second transition state in the aqueous cleavage of the Sn-O bond of Sn(OH)3-OGa(OH)2(H2O) (a cluster model of an oxide of In, Ga, Zn or Sn, such as IGZO or ITO) by H3PO4, 3 further explicit waters, etchant at 1 mol/L, a path on which the metal first binds the new group; at this point: 2 H transfers; B3LYP-D4/C-PCM; Sn-O distance (bond to the leaving group): 2.112 Å; magnitude of the imaginary frequency: 683 cm-1
molybdenum disilicide [I4/mmm], freestanding NW (wire axis ∥ [100], D = 1.06 nm), 21 atoms/cell, cell formula Mo7Si14, 300 K, I ∥ wire axis; r²SCAN (remark: not checked against measurements; magnetic here, unlike the bulk, perhaps spuriously; functionals differ widely on its moments; its moments gain little, and may vanish with more k-points); ballistic conductance (Fermi level shifted by -0.2 eV): 6.13 G₀; ballistic conductance (Fermi level shifted by -0.1 eV): 5.68 G₀; ballistic conductance (Fermi level shifted by +0.1 eV): 5.98 G₀; ballistic conductance (Fermi level shifted by +0.2 eV): 6.17 G₀